Computed values

* Tm3Cu4Ge4 [Immm]: r2SCAN meta-GGA CIELAB lightness L* 73, a* 4, b* (CIELAB color) -1, C*ab 4
* Au1 Hf1 N1 Zr1 [Cmcm]: r2SCAN meta-GGA CIELAB lightness L* 79, a* -2, b* (CIELAB color) 8, C*ab 8
* Fe3 W1 [P4/mmm]: r2SCAN meta-GGA CIELAB lightness L* 79, a* 1, b* (CIELAB color) 2, C*ab 2
* B2 MgRh: r2SCAN meta-GGA CIELAB lightness L* 78, a* 1, b* (CIELAB color) 3, C*ab 3